The reaction N-H* + HfCp(NMe2)3 → N-Hf(C5H5)(NMe2)2* + HNMe2 (HfCp(NMe2)3 = (cyclopentadienyl)tris(dimethylamido)hafnium) at a full inhibitor layer of CF3COOH (bound by CF3COOH + NH2* → C2O2F3* + NH3; 3.4 per nm²) on amorphous Si<sub>3</sub>N<sub>4</sub> with surface densities of 4.3 NH<sub>2</sub> and 4.3 NH per nm² (A = 1.16 nm², P = 10 Pa) was studied in transition-state theory on optB88-vdW//r²SCAN+rVV10 (remark: not checked against measurements; from a constrained structure, not a true saddle; its edge-sharing tetrahedra may be unusually reactive; one patch of a glass that a learned potential made; the slab has a lower form; with estimated vibrations), where its Arrhenius activation energy of the reaction from the adsorbed state at 250 °C equals 2.58 eV, its log10 of the rate constant from the adsorbed state in s⁻¹ at 250 °C equals -13.9 and its decadic logarithm of the reaction probability per incident molecule at 250 °C equals -23.9.
Within r2SCAN meta-GGA, an O atom (bonded to 1 In, 1 Ga and 1 Zn; 2.70 Å from the defect) at an O vacancy holding one H (charge +1; as H on metal; the missing O was bonded to 1 In, 1 Ga and 2 Zn; nearest metals Ga at 1.9 Å, Zn at 2.0 Å, In at 2.1 Å, Zn at 2.6 Å and Ga at 3.5 Å) in non-crystalline InGaZnO<sub>4</sub> formed by cooling at 270 kelvin per picosecond (remark: not checked against measurements; a learned potential made the glass; without the cell's charged background, about 0.2 eV higher per unit of positive charge; with the core hole its sign may differ) is found to have an initial-state ΔBE(O 1s) vs. the O mean in the defect-free film of -0.43 eV and an initial-state O 1s core-level shift (CLS) from the same atom's binding energy in the pristine structure of -0.12 eV.
MoOCl4 adsorbed on TiN(111), with a full layer of O in the places of the next N, and H on one O in three (coverage 1.08 per nm², intact) was studied in vdW-DF2 (remark: not checked against measurements; an idealized termination; a bond of the surface opens), where its E<sub>slab</sub>+ads − E<sub>slab</sub> − E<sub>ads</sub>,free equals -2.21 eV.
An In atom (neighbours O at 2.14, 2.14, 2.15, 2.20, 2.24 and 2.41 Å; nearest metal In at 3.34 Å) in amorphous In2O3 (defect-free, quenched sample 4) was studied in r²SCAN ΔSCF (remark: not checked against measurements; a learned potential made the glass), where its In 3d binding energy relative to the average for indium in the defect-free film equals -0.13 eV.